Calculated properties

Within optB88-vdW on rev-vdW-DF2 geometries, an ordered monolayer of the phosphonic acid C6H2F5O3P (R-PO(OH)2 → RPO3H* + ½ H2, R = pentafluorophenyl) on bare (110)-oriented NiAl surface (2.89 molecules per nm², 1 per cell) (remark: this kind of calculation missed its lab check; such changes were mostly too negative; noisy by about 0.05 eV) is found to have a change in work function on coating of -0.38 eV. Within optB88-vdW on rev-vdW-DF2 geometries, an ordered monolayer of the amine C8H19N (R-NH2 → RNH2*, R = octyl) on bare tetragonal SrTiO3(001), TiO2-ended (3.3 molecules per nm², 1 per cell) (remark: this kind of calculation missed its lab check; such changes were mostly too negative) is found to have a change in work function on coating (the step in the vacuum level, with no band bending) of -2.15 eV.